First-principles data

Calculations on a C atom (in C2H6N; bonded to 3 H and N; C-N 1.45 Å) of the adsorbed product of the step Hf(NMe2)3* → Hf(NMe2)2* + NMe2* (earlier: Hf(NMe2)4 dissociates at its bond to NMe2) on bare (100) face of TiN (adsorbed at an areal density of 0.86/nm²) with r2SCAN on r2SCAN+rVV10 geometries (remark: the program warned about the relaxation's electronic state; the product may have lower forms; the hole is probably overscreened in this small cell) yield a Bader charge on C in the core-hole state, including the charge of the hole of -0.76 e and an adsorbate Bader electron gain in the core-hole state (overstates charge transfer) of 0.68.
With r2SCAN on r2SCAN+rVV10 geometries, we obtain for a C atom (in C8H13Pt; bonded to 3 C) of reacted Pt(MeCp)Me3 (split into C8H13Pt (on Ta) and CH3 (on Ta)) on adsorbate-free Ta(110) (adsorbed at an areal density of 0.81/nm²) (remark: other products may be lower) a ground-state partial charge on C from Bader analysis of -0.11 e, a Bader charge on C in the core-hole state, including the charge of the hole of -1.21 e and an adsorbate Bader electron gain in the core-hole state (overstates charge transfer) of 0.79.
With DFT (r2SCAN), we obtain for a pair made of Cl incorporated on the C sublattice and Al incorporated on the Si sublattice in 4H-SiC (4H, Q = +2, Si–C bonds of 1.88–1.89 Å (4 bonds) at the Si site and 1.89 Å (4 bonds) at the C site) a mean Bader charge on 3 C atoms at 2.3 Å from the defect centre of -2.79 e, a mean Bader charge on 3 Si atoms at 2.9 Å from the defect centre of 2.70 e, a mean Bader charge on 5 C atoms at 3.3 Å from the defect centre of -2.72 e, a mean Bader charge on 3 Si atoms at 3.7 Å from the defect centre of 2.73 e, a Q_C (Bader, single atom at r = 3.7 Å from the defect centre) of -2.75 e and a mean Bader charge on 3 C atoms at 4.2 Å from the defect centre of -2.72 e.
Calculations on a C atom (bonded to N and 3 C; C-N 1.47 Å, C-C 1.53 Å) of intact adsorbed SiH2(NHtBu)2 on OH-terminated amorphous InGaZnO$_4$ (6.9 OH nm⁻²) (adsorbed at an areal density of 0.43/nm²) with r2SCAN on r2SCAN+rVV10 geometries (remark: one small patch, and a learned potential made the glass; the surface is metastable, as it has a lower form; a bond of the surface opens) yield a ground-state partial charge on C from Bader analysis of 0.45 e, a Bader charge on C in the core-hole state, including the charge of the hole of -0.69 e and an adsorbate Bader electron gain in the core-hole state (overstates charge transfer) of 0.11.
With r2SCAN on r2SCAN+rVV10 geometries, we obtain for a C atom (bonded to H and 2 O) of intact adsorbed HCOOH on chlorinated monoclinic HfO2(-111), with 2.3 terminal Cl and 6.9 bridging Cl per nm² (coverage 0.76 per nm²) (remark: less sure, as electrons probably drifted into a level that the hole pulls down) a Bader charge on C in the core-hole state, including the charge of the hole of 0.54 e and an adsorbate Bader electron gain in the core-hole state (overstates charge transfer) of 0.34.
Calculations on a pair made of Sr incorporated on the Hf sublattice and C incorporated on the O sublattice in ordered Hf$_{0.5}$Zr$_{0.5}$O$_2$ [Pc, no. 7] (polar orthorhombic phase, Hf and Zr in alternate (001) planes, charge -2, on the O site with 2 Hf at 2.12 to 2.24 Å and 2 Zr at 2.15 to 2.26 Å, atom: C with 1 O at 1.56 Å, 2 Zr at 2.10 to 2.32 Å, 1 Hf at 2.11 Å and 1 Sr at 2.54 Å, part of the defect) with DFT (r2SCAN) yield a ground-state q$_{Bader}$(C) of -0.95 e.
Calculations on a C atom (in a molecule with no bond to the surface; bonded to 3 H and C; one of 2 alike) of intact adsorbed iPrOH on amorphous Si$_3$N$_4$ surface with 4.3 NH$_2$ and 4.3 NH groups per nm² (adsorbed at an areal density of 0.86/nm²) with r2SCAN on r2SCAN+rVV10 geometries (remark: one small patch, and a learned potential made the glass; the surface is metastable, as it has a lower form) yield a ground-state partial charge on C from Bader analysis of 0.04 e, a Bader charge on C in the core-hole state, including the charge of the hole of -1.10 e, an adsorbate Bader electron gain in the core-hole state (overstates charge transfer) of 0.07 and an initial-state C 1s CLS range over like atoms (max − min) of 0.10 eV.
With r2SCAN on r2SCAN+rVV10 geometries, we obtain for a C atom (bonded to 3 H and N; one of 6 alike) of intact adsorbed HfCp(NMe2)3 on bare (110) face of GaAs (adsorbed at an areal density of 0.74/nm²) a ground-state partial charge on C from Bader analysis of 0.31 e, a Bader charge on C in the core-hole state, including the charge of the hole of -0.82 e, an adsorbate Bader electron gain in the core-hole state (overstates charge transfer) of 0.17 and an initial-state C 1s CLS range over like atoms (max − min) of 0.41 eV.
Calculations on a C atom (in C2H5S; bonded to 2 H, C and S) of reacted EtSH (split into C3H8S (with CH3 from the slab, with no bond to the surface) and H (on O)) on α-cristobalite SiO2(101) with 4.9 OCH3 per nm² (coverage 0.61 per nm²) with r2SCAN on r2SCAN+rVV10 geometries (remark: other products may be lower) yield a ground-state partial charge on C from Bader analysis of -0.10 e, a Bader charge on C in the core-hole state, including the charge of the hole of -1.08 e and an adsorbate Bader electron gain in the core-hole state (overstates charge transfer) of 0.20.
With DFT (r2SCAN), we obtain for a C atom (bonded to 5 Ti at 2.04 to 2.10 Å; 2.1 Å from the defect's centre; 1.9 Å into the electrode from the electrode's outer plane) at a Ti vacancy (in the electrode's outer plane) in a stack of Ti$_3$AlC(001)/a-HfO$_2$/Ti$_3$AlC(001) stack (remark: one small model of the interface; the stack's own moments are left out) a Bader partial charge q of carbon (ground state) of -2.08 e.
With r2SCAN on r2SCAN+rVV10 geometries, we obtain for a C atom (bonded to 3 H and N; one of 2 alike) of intact adsorbed SiMe3(NMe2) on bare zinc-blende ZnS(110) (coverage 0.82 per nm²) a ground-state partial charge on C from Bader analysis of 0.34 e, a Bader charge on C in the core-hole state, including the charge of the hole of -0.81 e, an adsorbate Bader electron gain in the core-hole state (overstates charge transfer) of 0.12 and an initial-state C 1s CLS range over like atoms (max − min) of 0.11 eV.
With r2SCAN on r2SCAN+rVV10 geometries, we obtain for a C atom (bonded to 2 H, C and Ga; C-C 1.53 Å, C-Ga 1.98 Å; one of 2 alike) of intact adsorbed GaEt3 on monoclinic ZrO$_2$($\bar{1}$11) hydroxylated to 4.5 bridged OH groups/nm² (adsorbed at an areal density of 0.75/nm²) (remark: a bond of the surface opens) a ground-state partial charge on C from Bader analysis of -0.36 e, a Bader charge on C in the core-hole state, including the charge of the hole of -1.13 e, an adsorbate Bader electron gain in the core-hole state (overstates charge transfer) of 0.12 and an initial-state C 1s CLS range over like atoms (max − min) of 0.40 eV.
With r2SCAN on r2SCAN+rVV10 geometries, we obtain for a C atom (bonded to O and Co; one of 2 alike) of intact adsorbed CoCp(CO)2 on bare anatase TiO2(101) (coverage 0.86 per nm²) (remark: less sure, as electrons probably drifted into a level that the hole pulls down) a Bader charge on C in the core-hole state, including the charge of the hole of 0.42 e and an adsorbate Bader electron gain in the core-hole state (overstates charge transfer) of 0.08.
With r2SCAN on r2SCAN+rVV10 geometries, we obtain for a C atom (in CO; bonded to O, and to 3 W of the surface) of the adsorbed product of the step Ru(dmbd)(CO)3 → Ru(dmbd)(CO)2* + CO* (dmbd = 2,3-dimethylbutadiene) on adsorbate-free W(110) (adsorbed at an areal density of 0.88/nm²) (remark: the product may have lower forms) a ground-state partial charge on C from Bader analysis of -0.04 e and a Bader charge on C in the core-hole state, including the charge of the hole of -0.62 e.
Calculations on a C atom (bonded to H, 2 C and Hf; one of 5 alike) of intact adsorbed HfCp(NMe2)3 on adsorbate-free Cu(100) (adsorbed at an areal density of 0.99/nm²) with r2SCAN on r2SCAN+rVV10 geometries yield a ground-state partial charge on C from Bader analysis of -0.16 e and an initial-state C 1s CLS range over like atoms (max − min) of 0.10 eV.
Calculations on a C atom (bonded to O and 2 C, and to C of the surface; one of 2 alike) of intact adsorbed acetylacetone (enol) on bare diamond(100), with symmetric dimers (2×1) (coverage 0.99 per nm²) with r2SCAN on r2SCAN+rVV10 geometries (remark: at best metastable, as a reacted form is lower) yield a ground-state partial charge on C from Bader analysis of 0.59 e, a Bader charge on C in the core-hole state, including the charge of the hole of -0.45 e, an adsorbate Bader electron gain in the core-hole state (overstates charge transfer) of 0.70 and an initial-state C 1s CLS range over like atoms (max − min) of 0.23 eV.